r2SCAN with HSE06 band edges predicts that S-site F (F_S) in RuPS (P21/c) has a number of unpaired electrons (q = +1) of 0.00, a number of unpaired electrons (q = 0) of 1 and a number of unpaired electrons (q = -1) of 0.00.